DFT results

VMnSr<sub>2</sub>O<sub>6</sub> [Fm-3m, cubic] / r²SCAN / magnetic moment per atom 0.20 Bohr magnetons per atom
Be<sub>3</sub>SiB<sub>2</sub> [I-42d, tetragonal] / PBE / magnetic moment per atom 0.00 Bohr magnetons per atom